Computed values

DFT (r2SCAN) run on amorphous InGaZnO4 (cooled at 3 K/ps), O atom (bonded to 1 In, 1 Ga and 1 Zn; 2.78 Å from the defect) at an O vacancy (charge +2; the missing O was bonded to 2 In, 1 Ga and 1 Zn; nearest metals Zn at 2.0 Å, In at 2.4 Å, Ga at 2.6 Å, In at 2.8 Å and Zn at 3.2 Å) (remark: not checked against measurements; a learned potential made the glass; without the cell's charged background, about 0.2 eV higher per unit of positive charge; with the core hole its sign may differ) finished: initial-state chemical shift of the O 1s binding energy from its mean in the defect-free film = -0.35 eV, initial-state contribution to the O 1s binding energy shift, referenced to the same atom with no defect present = 0.07 eV